Relaxed structures from a DFT study of the gas-phase abstraction W(CH3)6 + CH3 → W(CH2)(CH3)5 + CH4

They can include metastable forms and fragments. Learned potentials proposed many of the starting structures.

The reactants' complex (7 C, 21 H and 1 W atoms, doublet), relaxed in ωB97X-D3(BJ):
29
pbc="F F F"
W 0.665 -0.461 0.219
C 0.706 -2.589 0.075
H 0.474 -3.003 -0.917
H 1.731 -2.894 0.351
H 0.014 -3.03 0.811
C -0.678 0.843 1.313
H -1.444 1.361 0.724
H -0.099 1.59 1.882
H -1.185 0.187 2.044
C 1.486 -0.479 2.187
H 1.954 0.494 2.412
H 2.285 -1.243 2.176
H 0.781 -0.724 2.994
C 2.585 -0.266 -0.689
H 3.019 0.744 -0.67
H 3.256 -0.945 -0.133
H 2.547 -0.613 -1.734
C -1.26 -0.92 -0.669
H -1.952 -0.08 -0.796
H -1.025 -1.333 -1.667
H -1.763 -1.713 -0.091
C 0.379 1.186 -1.164
H 0.762 0.912 -2.161
H 1.016 2.001 -0.774
H -0.644 1.567 -1.269
C -3.404 2.353 -1.114
H -3.329 1.973 -2.135
H -2.867 3.26 -0.829
H -4.008 1.822 -0.377
